RbPbSnTe2Cl [Pmn21, No. 31] by a search for surface states (r²SCAN) -> theoretical part of the energy gap E_g taken up by surface states 0.00 eV, theoretical energy by which filled surface states extend into the bandgap 0.00 eV, theoretical band gap narrowing due to unoccupied surface states 0.00 eV